- orthorhombic Mn2CoSb (space group Imm2, #44): r2SCAN meta-GGA magnitude of m_s(Mn) with SOC 3.68 μB, magnitude of m_s(Co) with SOC 1.72 μB
- monoclinic K2TlCaCl6 (space group P21/c, #14): r2SCAN+rVV10 heat of formation -2.0 eV per atom